Simulation summary

Task: estimate the DFT-HSE06 result for interstitial H near the interface of orthorhombic HfO2(100) on amorphous SiO2 (6.4 Å into the amorphous SiO2 from interface 1, bonded to 1 O at charge +1, bonded to 1 Si at charge -1) (remark: one site in one model; a metastable level; the H stays a proton, with its electrons on the stack's own atoms; its depth differs with its charge; this method missed its lab check; includes rebonding).
Answer: optical (0 → -1) transition level above the o-HfO₂ VBM 6.03 eV, Franck-Condon relaxation energy in charge state -1 after the vertical transition from 0 2.30 eV, optical (-1 → 0) transition level above the o-HfO₂ VBM 0.80 eV, Franck-Condon relaxation energy in charge state 0 after the vertical transition from -1 2.93 eV and mass-weighted displacement ΔQ between charge states 0 and -1 11.6 amu^½ Å